Simulation summary

formula; system; method; result
monoclinic HfO2; Ta–H complex (Ta_Hf–H_i), charge -1, spin 1/2, about C1 symmetry, nucleus: Hf with 7 O at 2.01 to 2.28 Å, 3.9 Å from the atom with the most spin; r2SCAN on HSE06 geometries; net spin within the atom's Voronoi cell 0.009 electrons
4H-SiC; Si-site Tc, 4H polytype, charge +1, spin 1, on the quasi-cubic site of Si, about C3v symmetry, nucleus: Si with 4 C at 1.88 to 1.90 Å, 3.15 Å from the atom with the most spin, mean of 9 alike; HSE06 hybrid DFT; "net spin within the atom's Voronoi cell 0.019 electrons; integrated s spin density inside the atomic PAW sphere 0.004 electrons; atomic p spin population ρp (PAW sphere) 0.011 electrons"